Simulation summary

formula & functional & remark & E$_{ad}$, free-atom reference (negative for exothermic adsorption) [eV] \\
\hline
a single Co adatom on two layers of pseudomorphic Cu on Ir(111) & DFT-PBEsol & the same calculation in r2SCAN+rVV10 missed its lab check on metal adatoms; the added element's arrangement is assumed & -3.508 \\
individual Nb atom on the (110) surface of Rh & DFT-PBEsol & the same calculation in r2SCAN+rVV10 missed its lab check on metal adatoms; the adatom is metastable, as it's lower once it enters or rearranges the surface & -8.324 \\
isolated manganese adatom on the (111) surface of copper subjected to 3% tensile biaxial strain & r²SCAN+rVV10 & this method missed its lab check on metal adatoms & -2.696 \\
single adatom of Co on Ta(110) with one quarter of its top-layer sites taken by Ga & RPBE & the same calculation in r2SCAN+rVV10 missed its lab check on metal adatoms; the added element's arrangement is assumed & -4.226 \\
isolated tantalum adatom on the (111) surface of platinum subjected to 1.5% tensile biaxial strain & DFT-PBEsol & the same calculation in r2SCAN+rVV10 missed its lab check on metal adatoms & -9.002 \\